formula  space group  system  theory  remark  spin-spin contribution to the zero-field splitting D [MHz]  absolute value of the rhombic ZFS parameter E (spin-spin part) [MHz]
4H-SiC  P63mc  F on C's site next to a vacancy of Si, 4H polytype, charge +1, spin 1, on the hexagonal site of Si and the quasi-cubic site of C, about Cs symmetry  HSE06  such values missed their lab check; not corrected for spin contamination; values under 150 MHz may be the supercell's  1942  32